Simulation summary

compound & space group & case & theory & result \\
\hline
Mo-Cr compound MoCr & - & (110) thin film, approximately 10 Å thick, with W on the outermost Cr sites & GGA-PBEsol & nearest-neighbor distance averaged over all atoms 2.581 Å; thickness d from the bottommost to the topmost atom 8.581 Å; distance from a substituted site to the nearest host atom in the film 2.584 Å \\
Zr-Pt-Zn compound ZrPt6Zn5 & Cmmm, no. 65 & (010) surface, 6.0 Å slab & r²SCAN & nearest-neighbor distance averaged over all atoms 2.668 Å; extent of the slab's atomic coordinates along the surface normal 4.409 Å; shortest interatomic distance 2.581 Å \\
La-Pd-In compound LaPd8In2 & P-1, no. 2 & (010) surface, 18.5 Å slab & r²SCAN & nearest-neighbor distance averaged over all atoms 2.754 Å; extent of the slab's atomic coordinates along the surface normal 17.86 Å; shortest interatomic distance 2.701 Å \\
Ta-Pd compound TaPd & P4/nmm, no. 129 & (100) surface, 6.6 Å slab & r²SCAN & nearest-neighbor distance averaged over all atoms 2.654 Å; extent of the slab's atomic coordinates along the surface normal 4.993 Å; shortest interatomic distance 2.642 Å \\
Mg2Zn2Al & - & (100) film, about 13 Å thick (on the ordered crystal's own axes), with In for the outermost Mg & GGA-PBEsol & nearest-neighbor distance averaged over all atoms 2.633 Å; thickness d from the bottommost to the topmost atom 11.98 Å; distance from a substituted site to the nearest host atom in the film 2.876 Å \\
Rh5Ge3 (rhodium germanide) & Pbam, no. 55 & (100) surface, 10.8 Å slab & r²SCAN & nearest-neighbor distance averaged over all atoms 2.439 Å; extent of the slab's atomic coordinates along the surface normal 9.732 Å; shortest interatomic distance 2.396 Å \\
Ca3Pd2Sn3 & C2/m & (010) surface, 4.6 Å film & GGA-PBEsol & nearest-neighbor distance averaged over all atoms 2.799 Å; extent of the slab's atomic coordinates along the surface normal 2.601 Å; shortest interatomic distance 2.648 Å \\
LiNbO3-type ULiO3 & - & (11-20) surface, 5.4 Å slab & GGA-PBEsol & nearest-neighbor distance averaged over all atoms 1.964 Å; extent of the slab's atomic coordinates along the surface normal 4.236 Å; shortest interatomic distance 1.896 Å \\
Ti-Zn-Al compound Ti5Zn2Al & I4/mmm, no. 139 & (100) surface, 5.9 Å slab & r²SCAN & nearest-neighbor distance averaged over all atoms 2.732 Å; extent of the slab's atomic coordinates along the surface normal 3.941 Å; shortest interatomic distance 2.688 Å \\
WTi2O6 (tungsten titanium oxide) & - & (10-10) thin film, approximately 13 Å thick, indexed in the ordered unit cell, with V on the outermost Ti sites & GGA-PBEsol & nearest-neighbor distance averaged over all atoms 1.915 Å; thickness d from the bottommost to the topmost atom 11.23 Å; distance from a substituted site to the nearest host atom in the film 1.881 Å \\
HfZrTi2Se8 (hafnium zirconium titanium selenide) & C2/m, no. 12 & nanosheet, 2-layer stack & r²SCAN+D3(BJ) & nearest-neighbor distance averaged over all atoms 2.587 Å; thickness d from the bottommost to the topmost atom 9.246 Å; average interlayer spacing 6.119 Å \\
Eu-In compound EuIn4 & C2/m, no. 12 & (100) surface, 11.1 Å slab & GGA-PBEsol & nearest-neighbor distance averaged over all atoms 2.989 Å; extent of the slab's atomic coordinates along the surface normal 10.06 Å; shortest interatomic distance 2.832 Å \\